First-principles data

compound, symmetry, functional, result
Pd3AgAu, C2/m, DFT (r2SCAN), ρ × λ (worst axis) 13.2 ×10⁻¹⁶ Ω m²; current spin polarization 16 %
rhombohedral silver copper selenide (AgCu8Se6), "R-3, rhombohedral", DFT (r2SCAN), atomic volume 18.5 Å3/atom